First-principles data

## Sc3C2F(11-20) in P-3m1, trigonal, 8.3 Å thick layer
rSCAN results
remark: doubtful: it includes the strain energy of another functional's geometry
surface energy: 2.25 J/m²

## WC-type molybdenum monocarbide(11-20), 5.8 Å thick layer
PBEsol results
surface energy: 3.73 J/m²